First-principles data

We ran HSE12s on GeGaBiS (P3m1) and found that its calculated band gap is 0.3 eV.

We ran HSE06 on the (100) surface of Ga2AlN2P (Imm2) (8.5 Å film) and found that its ionization potential (IP) is 6.0 eV.

We ran PBEsol on the (112̄0) face of SnCuSb (P3m1) (6.1 Å thin film) (remark: doubtful) and found that its mean density of states in a window of roughly ±0.2 eV centred on E_F is 0.367 states/eV per atom.

We ran PET-OMat-S (machine-learned potential) on AuMnO₃ (P2₁/m) (remark: not the ground state; without LO-TO splitting) and found that its highest Γ-point phonon frequency is 695 1/cm.

We ran HSE06 on a gallium substitutional on germanium (Ga_Ge) (next to 4 Au and 4 Hf) in ordered Hf₀.₅Zr₀.₅AuGe₂ (P4mm) (1 of 16 replaced) and found that its mean density of states in a window of roughly ±0.4 eV centred on E_F is 0.358 states/eV per atom.

When a neutral Al-on-Cu antisite (site 2 of 3) in TaNbCu2Al2 (Amm2) (36-atom cell) is calculated with HLE17, the mean density of states in a window of roughly ±0.4 eV centred on E_F is 0.629 states/eV per atom.

We ran HSE06+D3(BJ) on a two-dimensional (2D) nanosheet of Ni₂TaTe₃ (P2₁/m) (number of layers: 2) and found that its calculated band gap is 0.0 eV.

When Ca4Ag2InGa (R-3m) is calculated with PBEsol, the volume per atom is 25 A^3/atom.

We ran LDA on a tantalum substitutional on tungsten (Ta_W) (next to 4 Ti and 10 W) in W₇Ti₂ (P3̄m1) (1 of 28 replaced) and found that its mean density of states in a window of roughly ±0.4 eV centred on E_F is 0.739 states/eV per atom.

When a (110)-oriented film of Zr₄ScN₅ (thickness ≈ 10 Å, indexed as {210} in the underlying cubic cell, C substituted for the outermost N) is calculated with HSE06, the calculated band gap is 0.0 eV.

We ran MACE-MPA-0 (machine-learned potential) on Sn₃Sr₉O₂ (P3̄m1) and found that its compression modulus is 36 GPa.

When ordered Zr₃In₀.₂₅Al₀.₇₅ (P4/mmm) is calculated with PBEsol, the mean density of states in a window of roughly ±0.4 eV centred on E_F is 0.887 states/eV per atom.